DFT-LDA gives C54 TiGe₂ (Fddd) (remark: doubtful: it includes the strain energy of another functional's geometry) a formation energy per atom of -0.52 eV atom⁻¹.
LAK predicts that ordered Ga₀.₅Al₀.₅BN₂ (R3m) (remark: doubtful: it includes the strain energy of another functional's geometry) has a formation energy per atom of -0.81 eV atom⁻¹.
MS2 gives SrMgZn₂Al₂ (P3̄m1) (remark: doubtful: it includes the strain energy of another functional's geometry) a formation energy per atom of -0.17 eV atom⁻¹.
BLYP gives Pb4SnTe5 (I4/mmm) a formation energy per atom of -0.43 eV atom⁻¹.
HSE predicts that Hf₂Pd (I4/mcm) (remark: doubtful: it includes the strain energy of another functional's geometry) has a formation energy per atom of -0.48 eV atom⁻¹.
r²SCAN predicts that Mo₃Au₂ (I4/mmm) has a formation energy per atom of 0.19 eV atom⁻¹.
DFT-LDA gives KTl₃Br₄ (Pm3̄m) a formation energy per atom of -1.22 eV atom⁻¹.
MACE-MPA-0 (machine-learned potential) predicts that Nb4Rh4Ga2BiSb (I-4) has a formation energy per atom of -0.34 eV atom⁻¹.
SevenNet-0 (machine-learned potential) gives Lu₂TaBiO₈ (C2) a formation energy per atom of -2.67 eV atom⁻¹.
DFT-LDA predicts that TiTa₂N (P4/nmm) has a formation energy per atom of -1.00 eV atom⁻¹.
SCAN+rVV10 gives Ag₂CuRu (P4mm) a formation energy per atom of 0.34 eV atom⁻¹.
r2SCAN+SOC gives Zr₃Nb₂MoN₆ (P3m1) a formation energy per atom of -1.36 eV atom⁻¹.
r2SCAN+rVV10 gives AgGeP (R3m) a formation energy per atom of 0.22 eV atom⁻¹.
GGA-PBEsol predicts that Ti₃VC₂Sn₂ (P3m1) has a formation energy per atom of -0.73 eV atom⁻¹.
HSE predicts that ordered In₀.₂₅Ga₀.₇₅As₀.₅Sb₀.₅ (Pm) has a formation energy per atom of -0.31 eV atom⁻¹.
PET-OMat-S (machine-learned potential) gives CuAuHgSiSe₄ (I4̄) a formation energy per atom of -0.21 eV atom⁻¹.